Computed values

fcc Pt(111)/scheelite-type ZrGeO₄(001) interface by r2SCAN+rVV10 with HSE06 band edges (remark: this method failed a lab check: a barrier's change between two metals on one substrate) → Schottky barrier to the conduction band 1.93 eV, Schottky barrier to the valence band 3.89 eV